r2SCAN+rVV10 run on clean (110) face of InP, reaction N (adatom) + P (top layer) → N (top layer) + P (adatom) (an adatom's exchange into the top layer), in-plane supercell area 1.47 nm² (remark: not checked against measurements; its electronic state is in doubt) finished: energy barrier measured from an intermediate = 2.11 eV, reverse activation energy from an intermediate = 1.94 eV
r2SCAN+rVV10 run on clean (110) surface of tungsten, reaction HfCp(NMe2)3 → C11H22HfN3* + H* (by C-H scission; HfCp(NMe2)3 = (cyclopentadienyl)tris(dimethylamido)hafnium) at a full inhibitor layer of bis(dimethylamino)dimethylsilane (bound by SiMe2(NMe2)2 → SiC4H12N* + C2H6N*; 1.3 per nm²), in-plane cell area 1.48 nm² (remark: the inhibitors move aside, over an unknown barrier) finished: interatomic distance between the reacting carbon and hydrogen atoms at the transition state = 1.47 Å, interatomic distance between the reacting hydrogen and tungsten atoms at the transition state = 2.30 Å, interatomic distance between the reacting carbon and tungsten atoms at the transition state = 2.36 Å
PBE0-D3(BJ)//ωB97X-D3(BJ) run on gas-phase ligand exchange Ni(CH2CHCH2)Cp + SiH3N(CH3)2 → Ni(N(CH3)2)Cp + SiH3CH2CHCH2 (remark: not checked against measurements; spin-contaminated; part of the path wasn't followed, so the barrier may be higher) finished: enthalpy of the singlet transition state relative to the separated reactants at 298 K = 119.6 kJ/mol
r2SCAN-D4/SMD//B3LYP-D4 run on aqueous cleavage of the In-O bond of In(OH)2(H2O)-OZn(OH)(H2O)2 (a cluster model of an oxide of In, Ga, Zn or Sn, such as IGZO or ITO) by HCl, explicit solvation by 3 extra waters, 1 molar etchant in preassociated form, bond from metal to entering group formed first (remark: this method missed its lab check; the change with temperature is unreliable; the metal has fewer neighbors than in many solids, so may react far more easily than its film; the metal may hold too few waters; ωB97M-V's barriers on metals are below measured ones; forms with a further bridge, which can be much lower, were left out) finished: per-bond log10 TST rate (rate in s⁻¹) for 1 M preassociated etchant at T = 80 °C = 7.9
HSE06 ΔSCF on r2SCAN geometries run on InGaZnO4 (P2/m), Al on Ga's site next to Sn on In's site, Ga and Zn ordered in rows, charge +1, on the In site with 6 O at 2.17 to 2.23 Å, atom: O with 1 Al at 1.94 Å, 1 Sn at 2.13 Å and 2 In at 2.27 Å, 1.9 Å from the defect (remark: such values missed their lab check) finished: ΔE_B(O 1s) relative to the same site in the perfect lattice = 0.56 eV, O 1s XPS chemical shift vs. the mean of all oxygen sites in the defect-free crystal = 0.46 eV
rev-vdW-DF2//r2SCAN+rVV10 run on hydroxylated monoclinic ZrO2(-111), with 4.5 bridging OH per nm², after replacing 1.5 OH per nm² by Cl, 1.33 nm² cell finished: vacuum level shift relative to the unmodified surface, referenced to the electrostatic potential deep in the slab = 0.55 eV
rev-vdW-DF2 with spin-orbit coupling run on 5-layer stack of WSe2 in AbA BcB CbC BcB CbC stacking, registry given bottom first, anions in caps (remark: not checked against measurements) finished: calculated bandgap energy = 0.94 eV
r2SCAN+rVV10 run on unmodified (-111) face of monoclinic-phase HfO2, top Hf atom (originally bonded to 6 O) carrying 2 OiPr (the surface has 2 H on its O atoms), 1.31 nm² slab cell finished: Bader atomic charge of Hf = 2.74 e, Q_Bader(ligands, total) = -1.41 e, outward movement of the Hf atom = 0.01 Å, minimum bond length of the Hf atom to the surface = 2.00 Å, remaining back-bond count of the Hf atom to the surface = 5
r2SCAN run on Ga-Zn-O in the amorphous phase (Ga:Zn at. ratio 1:1), O atom (bonded to 2 Ga and 1 Zn at 1.87 to 1.92 Å), quenched, defect-free, sample ID 2 (remark: such values missed their lab check; a learned potential made the glass) finished: C_Q(¹⁷O) = 4.42 MHz, asymmetry parameter of the nuclear quadrupole interaction = 0.24
HSE06 run on a-Al2O3/a-SiO2 stack, Al atom (bonded to 6 O at 1.85 to 2.13 Å; 1.3 Å into the amorphous Al2O3 from the interface) in a stack (remark: one small model of the interface) finished: ground-state IAO charge of Al = 1.31 e
r2SCAN+rVV10 run on In-substituted wurtzite Al0.67Sc0.33N (16.7% cation-site substitution), zero external stress, single Al24Sc16In8N48 SQS cell, lowest-lying free (unconstrained) switching path found, 48-f.u. cell (remark: not checked against measurements) finished: energy barrier to polarisation reversal, ΔE_b = 75.0 meV per formula unit
transition-state theory on RPBE//r2SCAN+rVV10 run on α-cristobalite SiO2(101) with a single-silanol density of 4.9 × 10^14 cm⁻², etch step (*O)2SiF2 + HF(g) + H2O(g) → (*O)SiF3 + *OH + H2O(g) (HF breaking the Si-O back bond, with H2O as the proton's relay; once the site has reacted with 1 HF), 1.63 nm² slab cell (remark: r2SCAN+rVV10 missed its lab check on barriers; the products lie above the transition state; the saddle may be that of another motion) finished: log10 of the kinetic constant in s⁻¹ for the adsorbed molecule passing over the barrier at 25 °C = -4.1, log10 of the kinetic constant in s⁻¹ for the adsorbed molecule passing over the barrier at 250 °C = 3.1, log10 of the kinetic constant in s⁻¹ for the adsorbed molecule passing over the barrier at 600 °C = 7.0
r2SCAN + harmonic transition-state theory run on normal O site near the interface of an amorphous Al2O3 film on amorphous In3GaZn2O8, 1.4 Å into the amorphous In3GaZn2O8 from interface 2, total charge +1, reaction: O-H → H on another O, sought towards the channel's middle (remark: one path at one site in one model; only H's modes are counted; no tunnelling; not checked against measurements) finished: hydrogen/deuterium rate ratio of the forward reaction at 125 °C = 3.7, hydrogen/deuterium rate ratio of the forward reaction at 400 °C = 2.4, k_r,H/k_r,D at 125 °C = 3.6, k_r,H/k_r,D at 400 °C = 2.3
B2GP-PLYP-D3(BJ)//ωB97X-D3(BJ) run on the gas-phase dissociative ionization e⁻ + AlH(AsH3) → Al(AsH3) + H⁺ + 2 e⁻ (remark: not checked against measurements; the neutral has a lower form) finished: thermodynamic threshold (T = 0 K) = 16.49 eV
ωB97M-V//r2SCAN+rVV10 run on amorphous MoO3 with 4.1 OH per nm² (a model of molybdenum's native oxide), reaction O-[C3H9Si]* + HfCl4 → O-HfCl3* + [C3H9Si]Cl at a full inhibitor layer of (dimethylamino)trimethylsilane (bound by SiMe3(NMe2) + H* → SiC3H9* + C2H7N; 2.7 per nm²), 1.46 nm² cell (remark: not checked against measurements; an unconfirmed saddle; one patch of a glass that a learned potential made) finished: saddle-point energy relative to the isolated reactants = 0.49 eV, activation barrier from the adsorbed state = 1.58 eV
r2SCAN+rVV10//rev-vdW-DF2 run on reaction Ir(CH2CHCHCH2)Cp(g) + 25/2 H2(g) → Ir(s) + 9 CH4(g) (remark: this method missed its lab check, putting depositions too far uphill) finished: reaction energy from total electronic energies = -12.65 eV, ΔG_rxn (200 °C, each gas at 1 bar) = -8.65 eV, ΔG_rxn (300 °C, each gas at 1 bar) = -8.21 eV, ΔG_rxn (400 °C, each gas at 1 bar) = -7.73 eV
HSE06 + Boltzmann transport with a constant mean free path run on Pd2Sb (Cmc21), r2SCAN structure, axes a < c < b (remark: not checked against measurements) finished: [ρ(B) − ρ(0)]/ρ(0) (orbital, B ⊥ J, mean of three axes, Bλ = 100 T nm) = 2.5 %, [ρ(B) − ρ(0)]/ρ(0) (orbital, B ⊥ J, mean of three axes, Bλ = 1000 T nm) = 93 %, longitudinal orbital magnetoresistance Δρ/ρ at Bℓ = 100 T nm, averaged over three axes = 1.0 %, longitudinal orbital magnetoresistance Δρ/ρ at Bℓ = 1000 T nm, averaged over three axes = 19 %
r2SCAN run on Ga-Zn-O in the amorphous phase (Ga:Zn at. ratio 1:2), O atom (bonded to 4 Zn; 3.35 Å from the defect) at an O vacancy holding one H (charge +1; as H on metal; the missing O was bonded to 1 Ga and 3 Zn; nearest metals Ga at 1.8 Å, Zn at 1.9 Å, Zn at 2.4 Å, Zn at 3.0 Å and Zn at 3.2 Å) (remark: such values missed their lab check; a learned potential made the glass) finished: C_Q(¹⁷O) = 3.48 MHz, asymmetry parameter of the nuclear quadrupole interaction = 0.49
r2SCAN on r2SCAN+rVV10 geometries run on clean TiN(100) slab, C atom (bonded to 2 H and 2 C) of intact adsorbed Si(nPr)Cl3, 0.86 nm⁻² coverage (remark: at best metastable, as a reacted form is lower; a bond of the surface opens) finished: ground-state Bader charge of C = -0.02 e
one-shot HSE06 on r2SCAN+rVV10 orbitals and geometries run on free-standing Hf0.5Zr0.5O2 slab (parent phase: polar orthorhombic Pca21, orientation: (011), cation layers: 8), polarization along c, Hf and Zr on alternating planes, (1×2) surface cell of 75 Å² with 3 extra F⁻ on the positive side and 3 F on O sites on the negative side (remark: not checked against measurements; includes the effect of the field from its faces' net charge; rough, as the bare film leaves this phase) finished: E(modified film + released H2O) − E(bare film + consumed HF), per pair of charges added to the faces = -1.846 eV
HSE06 (relaxed in HSE06) run on O interstitial in an amorphous In-Zn mixed oxide (In:Zn = 1:1 by moles of metal), at a site where it rests at charge 0 as a peroxide ion, with O bonded to Zn at 2.16 Å, In at 2.18 Å, In at 2.30 Å, and O bonded to Zn at 2.16 Å, In at 2.16 Å, In at 2.39 Å (remark: a learned potential made the glass; not checked against measurements, and a related check on crystals missed; one site in one model; a lower form of another sort isn't counted) finished: E_CBM - E(−/0) = 0.12 eV, E_CBM - E(2−/−) = 1.33 eV, E(−/0) - E_VBM = 2.00 eV, E(2−/−) - E_VBM = 0.79 eV
r2SCAN+rVV10 run on amorphous Zr2Al2O7, one He atom, at one cell's lowest site, centred 2.54 Å from the nearest atom of the undisturbed glass, closest contact He to O 2.57 Å, at rest (remark: a learned potential made the glass) finished: highest harmonic vibrational wavenumber of the guest in the rigid glass = 330 1/cm, 2nd highest harmonic eigenfrequency of the guest with the glass immobilised = 300 1/cm, 3rd highest harmonic frequency of the guest (host atoms fixed) = 230 1/cm
r2SCAN run on monolayer of NbOCl2 isostructural with NbOI2, at +4% strain along the metal-oxygen chain axis with the other axis held, in a form with the cell's two metals shifted opposite ways, on the polar form's lattice (remark: not checked against measurements) finished: total energy with respect to the polar structure = 26.60 meV per 8-atom cell
harmonic transition-state theory on optB88-vdW//rev-vdW-DF2 run on splitting of Al(C2H5)2* into Al(C2H5)* and C2H5* on the Al3Ti(110) surface with aluminum as the outermost layer (remark: the same calculation in rev-vdW-DF2 missed its lab check on barriers; no saddle, as the path falls straight to the products) finished: 200 °C forward rate constant, log10(k/s⁻¹) = 11.9, 300 °C forward rate constant, log10(k/s⁻¹) = 11.9, 400 °C forward rate constant, log10(k/s⁻¹) = 11.9, common logarithm of the rate constant of the back reaction in s⁻¹ per site, at 300 °C and unit coverages = 11.8